Calculated properties

r²SCAN run on copper(II) phosphate (#2), species: CuP2O6, start: crystal finished: energy to give off solid CuP2O6 = 0.84 eV per formula unit of CuP₂O₆, first-step weight loss due to CuP₂O₆ release = 58.2 %